* amorphous SiO$_2$ surface bearing 4.1 OH groups per nm², reaction OH* + PhSH → SPh* + H2O (PhSH = benzenethiol), supercell area 1.45 nm², p$_{gas}$ = 10 Pa: transition-state theory on optB88-vdW//r²SCAN+rVV10 (remark: r2SCAN+rVV10 missed its lab check on sticking probabilities; one patch of a glass that a learned potential made; the slab has a lower form) log10 of the site-normalised net rate (s⁻¹) at 150 °C, parallel reactions not considered -12.2, log10 of the site-normalised net rate (s⁻¹) at 250 °C, parallel reactions not considered -10.2, log10 of the site-normalised net rate (s⁻¹) at 350 °C, parallel reactions not considered -8.9, log10 of the site-normalised net rate (s⁻¹) at 450 °C, parallel reactions not considered -8.0
* otherwise bare amorphous InGaZnO$_4$ slab carrying 12.0 adsorbed HF per nm², removal of one surface atom as InF3(g), periodic surface cell, 1.16 nm² in area: HSE06//r²SCAN+rVV10 (remark: not checked against measurements; a rebuilt layer, which a real surface needn't reach; an upper bound; one patch of a glass that a learned potential made) removal energy at the easiest site found, with any ligands taken from the surface 3.84 eV